{"compound": "Rh/TaN/Rh via interface, fcc Rh(111) on both sides, with 3 atomic planes of Ta-terminated rock-salt TaN(111)", "system": "bottom-to-top order, 4:3:4 commensurate interface supercell (surface cells per layer), max. strain 0.1%, layer-to-layer twist of close-packed rows 30°, then 30°, top electrode twinned with respect to the bottom one", "method": "RPBE", "remark": "the same calculation in r2SCAN missed its lab check; an idealized interface", "work of adhesion per unit area of the upper Rh to the TaN [J m-2]": 5.16}
{"compound": "gaseous (CF3)2CHOH", "system": "name: hexafluoroisopropanol", "method": "B2GP-PLYP-D3(BJ)//ωB97X-D3(BJ)", "remark": "not checked against measurements", "adiabatic electron affinity (anion optimises to a rearranged structure) [eV]": 0.30}